Q: What does PET-OMAD-S (machine-learned potential) give for tetragonal Ta4BC (space group I422, #97)?
A: The bulk modulus B is 258 GPa.

Q: What does r²SCAN give for Al (space group Fm-3m) (+1% biaxial strain in the (001) plane)?
A: The mean density of states in a window of roughly ±0.2 eV centred on EF is 0.354 states/eV per atom, the Fermi velocity averaged over the Fermi surface is 15.40 10⁵ m/s and the mean in-plane stress σ∥ (positive = tensile) is 2.084 GPa.